{"compound": "a-Si0.59B0.23Ti0.18O1.885", "method": "r2SCAN with HSE06's shift", "remark": "a learned potential made the glass", "calculated Tauc gap [eV]": 5.19, "RI at 633 nm": 1.553}
{"compound": "amorphous Ge40Se46S14", "method": "r2SCAN with HSE06's shift", "remark": "a learned potential made the glass", "RI at 1550 nm": 2.707}
{"compound": "a-Hf0.36Al0.33Zr0.31O1.835", "method": "r2SCAN with HSE06's shift", "remark": "a learned potential made the glass", "calculated Tauc gap [eV]": 5.37, "RI at 633 nm": 2.030}
{"compound": "a-Zr0.53La0.23Hf0.12Ti0.12O1.885", "method": "r2SCAN meta-GGA", "remark": "a learned potential made the glass", "total dielectric constant (electronic + ionic)": 24.0}